DFT results

CN on C/Mo(321) at an C precoverage of 9.0 atoms/nm², surface cell area 1.11 nm²; rev-vdW-DF2 (remark: the surface itself rearranges; the layer rearranges into a higher form than its reference, and a lower one may exist; the search may have missed a lower arrangement of the layer; may include a further rebuilding of the surface); shortest bond from adsorbate C to surface Mo: 2.09 Å; shortest bond from adsorbate N to surface Mo: 2.16 Å; C-N bond length within the adsorbate: 1.25 Å
CH2NCH* on the Mo/N-terminated β-Mo2N(001) surface; rev-vdW-DF2 (remark: the program warned about an electronic state); shortest bond from adsorbate C to surface Mo: 2.10 Å; shortest bond from adsorbate N to surface Mo: 2.12 Å; longest C-H bond length within the adsorbate: 1.11 Å; C-N bond length within the adsorbate: 1.41 Å